Formula, Space group, expt., Theory, Remark, Theoretical band gap [eV]
Ta2VRu3, P2/m, -, GGA-PBE, -, 0.0
Cs2Pd3S4, Fmmm, -, HSE, -, 2.4
Ba2MgCl6, I4/m, -, HSE, -, 5.7
Sm2O3 (samarium oxide), R-3c, Sm2O3 (phase not stated): band gap = 4.9 eV, HSE, 4f levels left out, 5.4
TlCdF3 (thallium cadmium fluoride), P3m1, -, HSE, -, 3.2
ScV2H7, Cmcm, -, r²SCAN, -, 0.0
CaZnF4, I41/a, -, HSE, -, 7.6
KLaF4 (potassium lanthanum fluoride), I41/amd, -, GGA-PBE, -, 6.3